Calculated properties

## the reaction Ta(N(CH3)2)(NH3)* → Ta(NH3)* + N(CH3)2* on N-terminated ε-TaN(10-11)
harmonic transition-state theory on r2SCAN+rVV10//rev-vdW-DF2 results
remark: the same calculation in rev-vdW-DF2 missed its lab check on barriers
log10(k1/s⁻¹), forward step, T = 200 °C: 2.7
log10(k1/s⁻¹), forward step, T = 300 °C: 4.4
log10(k1/s⁻¹), forward step, T = 400 °C: 5.7
lg(k_rev/s⁻¹) at 300 °C, site-normalised, unit coverages: 5.7

## Mo(NH3)* decomposition to Mo(NH2)* + H* over Mo/N-terminated β-Mo2N(001)
harmonic transition-state theory on rev-vdW-DF2 results
remark: this method missed its lab check on barriers; the barrier may be too low, as DFT didn't follow the whole path
log10(k1/s⁻¹), forward step, T = 200 °C: 5.3
log10(k1/s⁻¹), forward step, T = 300 °C: 6.4
log10(k1/s⁻¹), forward step, T = 400 °C: 7.3
lg(k_rev/s⁻¹) at 300 °C, site-normalised, unit coverages: 1.8

## cleavage of hydrogen from surface-bound CHNH2, with CHNH and H both staying adsorbed, on NbSi2(10-12) terminated by silicon
harmonic transition-state theory on r2SCAN+rVV10//rev-vdW-DF2 results
remark: the same calculation in rev-vdW-DF2 missed its lab check on barriers; the surface itself rearranges
log10(k1/s⁻¹), forward step, T = 200 °C: 3.8
log10(k1/s⁻¹), forward step, T = 300 °C: 5.5
log10(k1/s⁻¹), forward step, T = 400 °C: 6.6
lg(k_rev/s⁻¹) at 300 °C, site-normalised, unit coverages: 1.3

## *CHCO → *CHC + *O over Mo(111)
harmonic transition-state theory on optB88-vdW//rev-vdW-DF2 results
remark: the same calculation in rev-vdW-DF2 missed its lab check on barriers
log10(k1/s⁻¹), forward step, T = 200 °C: 5.6
log10(k1/s⁻¹), forward step, T = 300 °C: 6.9
log10(k1/s⁻¹), forward step, T = 400 °C: 7.9
lg(k_rev/s⁻¹) at 300 °C, site-normalised, unit coverages: -3.1

## CH2OH_ads → CH2_ads + OH_ads on ScSi(010) (Sc/Si-term., c < a < b)
harmonic transition-state theory on rev-vdW-DF2 results
remark: this method missed its lab check on barriers
log10(k1/s⁻¹), forward step, T = 200 °C: 7.4
log10(k1/s⁻¹), forward step, T = 300 °C: 8.5
log10(k1/s⁻¹), forward step, T = 400 °C: 9.3

## *RhCl(PF3)2 → *Rh(PF3)2 + *Cl over Rh(211)
harmonic transition-state theory on RPBE//rev-vdW-DF2 results
remark: a bond is so stretched that an adsorbate may be little more than its pieces; it probably has a faster way to split
log10(k1/s⁻¹), forward step, T = 200 °C: 12.0
log10(k1/s⁻¹), forward step, T = 300 °C: 12.0
log10(k1/s⁻¹), forward step, T = 400 °C: 12.1

## elementary step AlH(CH3)2* → AlH(CH3)* + CH3* on Al3Sc(111) with mixed Al/Sc termination
harmonic transition-state theory on r2SCAN+rVV10//rev-vdW-DF2 results
remark: the same calculation in rev-vdW-DF2 missed its lab check on barriers
log10(k1/s⁻¹), forward step, T = 200 °C: 6.8
log10(k1/s⁻¹), forward step, T = 300 °C: 7.9
log10(k1/s⁻¹), forward step, T = 400 °C: 8.6
lg(k_rev/s⁻¹) at 300 °C, site-normalised, unit coverages: 6.8
log10 of the reactive uptake coefficient per gas-surface collision at T = 300 °C: 0.0

## reaction CH2OH* → CH2* + OH* on Si/Ti-terminated C54-TiSi2(131) (axes a < b < c)
harmonic transition-state theory on r2SCAN+rVV10//rev-vdW-DF2 results
remark: the same calculation in rev-vdW-DF2 missed its lab check on barriers
log10(k1/s⁻¹), forward step, T = 200 °C: 8.4
log10(k1/s⁻¹), forward step, T = 300 °C: 9.2
log10(k1/s⁻¹), forward step, T = 400 °C: 9.8
lg(k_rev/s⁻¹) at 300 °C, site-normalised, unit coverages: -7.2